{"formula": "O₃TiZn", "sg": "P1̄, #2", "case": "neutral Zn vacancy, 30-site supercell", "xc": "r2SCAN", "net spin magnetisation per cell [Bohr magnetons]": 2, "largest atomic spin magnetic moment [Bohr magnetons]": 0.746}
{"formula": "KTaO3", "sg": "Pm-3m", "case": "Ag substituting for Ta, 1 in 8", "xc": "r2SCAN", "remark": "doubtful: the moment doesn't fit the electron count, so bands are partly filled on this k-mesh", "net spin magnetisation per cell [Bohr magnetons]": 0.735, "largest atomic spin magnetic moment [Bohr magnetons]": 0.039}
{"formula": "Cr₅NaSe₈", "sg": "C2/m, #12", "case": "neutral Se self-interstitial, 28-site supercell", "xc": "LDA", "net spin magnetisation per cell [Bohr magnetons]": 30, "largest atomic spin magnetic moment [Bohr magnetons]": 3.392}
{"formula": "RbLiCrO4", "sg": "P63", "case": "Hg substituting for Li, 1 in 6", "xc": "LDA+U", "net spin magnetisation per cell [Bohr magnetons]": 1.001, "largest atomic spin magnetic moment [Bohr magnetons]": 0.278}
{"formula": "Ag3SbF12", "sg": "P-1", "case": "neutral F vacancy (site 4 of 6), 32-atom cell", "xc": "HSE06", "remark": "doubtful", "net spin magnetisation per cell [Bohr magnetons]": 1}
{"formula": "Ge₉SiSn₂", "sg": "P3m1, #156", "case": "substitutional Ga impurity at the Sn site (site 1 of 2), substituted fraction x = 1/8", "xc": "LDA", "remark": "doubtful", "net spin magnetisation per cell [Bohr magnetons]": 0.000, "largest atomic spin magnetic moment [Bohr magnetons]": 0.000}
{"formula": "AlGaInN₃", "sg": "Cc, #9", "case": "substitutional Hg impurity at the In site, substituted fraction x = 1/6", "xc": "r²SCAN+D4", "net spin magnetisation per cell [Bohr magnetons]": 1, "largest atomic spin magnetic moment [Bohr magnetons]": 0.468}
{"formula": "H6PNO4", "sg": "I-42d", "case": "Si substituting for N, 1 in 4", "xc": "PBEsol+D3(BJ)", "net spin magnetisation per cell [Bohr magnetons]": 1, "largest atomic spin magnetic moment [Bohr magnetons]": 0.231}
{"formula": "Ge₂LaO₈Ta", "sg": "I4̄, #82", "case": "substitutional Sr impurity at the La site, substituted fraction x = 1/4", "xc": "vdW-DF2", "remark": "doubtful", "net spin magnetisation per cell [Bohr magnetons]": 0.402, "largest atomic spin magnetic moment [Bohr magnetons]": 0.016}
{"formula": "Al₂Cu₃GaSe₆", "sg": "C2, #5", "case": "substitutional Sn impurity at the Al site (site 1 of 3), substituted fraction x = 1/8", "xc": "GAM", "remark": "doubtful", "net spin magnetisation per cell [Bohr magnetons]": 0.334, "largest atomic spin magnetic moment [Bohr magnetons]": 0.057}
{"formula": "Gd₃O₇Ta", "sg": "C222₁, #20", "case": "substitutional Se impurity at the O site (site 3 of 5), substituted fraction x = 1/28", "xc": "r2SCAN", "net spin magnetisation per cell [Bohr magnetons]": 84, "largest atomic spin magnetic moment [Bohr magnetons]": 6.920}
{"formula": "Na2TiGeO5", "sg": "P4/nmm", "case": "neutral Ge vacancy, 36-atom cell", "xc": "LDA", "net spin magnetisation per cell [Bohr magnetons]": 4, "largest atomic spin magnetic moment [Bohr magnetons]": 0.549}
{"formula": "Ba₃Cr₂S₆", "sg": "R3̄c, #167", "case": "substitutional La impurity at the Ba site, substituted fraction x = 1/12", "xc": "r2SCAN", "remark": "not the ground state", "net spin magnetisation per cell [Bohr magnetons]": 25, "largest atomic spin magnetic moment [Bohr magnetons]": 3.558}
{"formula": "BiTaO4", "sg": "P-1", "case": "Ni substituting for Ta (site 1 of 2), 1 in 4", "xc": "PBEsol", "net spin magnetisation per cell [Bohr magnetons]": 0.945, "largest atomic spin magnetic moment [Bohr magnetons]": 0.194}
{"formula": "RhF3", "sg": "Fd-3m", "case": "O substituting for F, 4.17% O", "xc": "PBEsol", "net spin magnetisation per cell [Bohr magnetons]": 1, "largest atomic spin magnetic moment [Bohr magnetons]": 0.363}
{"formula": "AgBC₄N₄", "sg": "P4̄3m, #215", "case": "substitutional Ru impurity at the Ag site, substituted fraction x = 1/4", "xc": "AM05", "net spin magnetisation per cell [Bohr magnetons]": 3, "largest atomic spin magnetic moment [Bohr magnetons]": 2.232}